formula & symmetry & theory & result \\
\hline
BrCl$_{2}$MgRb & No. 123 & r2SCAN+rVV10 & average atomic basin volume of rubidium from Bader analysis 27.4 Å^3; average atomic basin volume of magnesium from Bader analysis 5.6 Å^3; average atomic basin volume of bromine from Bader analysis 35.9 Å^3; average atomic basin volume of chlorine from Bader analysis 31.2 Å^3 \\
Cl$_{4}$CuK$_{2}$Tl & No. 63 & r2SCAN+rVV10 & average atomic basin volume of potassium from Bader analysis 20.1 Å^3; average atomic basin volume of thallium from Bader analysis 33.1 Å^3; average atomic basin volume of copper from Bader analysis 15.2 Å^3; average atomic basin volume of chlorine from Bader analysis 33.2 Å^3 \\
MnRh$_{2}$Te$_{4}$ & No. 227 & r2SCAN+rVV10 & average atomic basin volume of manganese from Bader analysis 17.5 Å^3; average atomic basin volume of rhodium from Bader analysis 17.6 Å^3; average atomic basin volume of tellurium from Bader analysis 30.8 Å^3 \\
Ca$_{4}$Cu & No. 221 & DFT-r2SCAN & average atomic basin volume of calcium from Bader analysis 29.2 Å^3; average atomic basin volume of copper from Bader analysis 68.7 Å^3 \\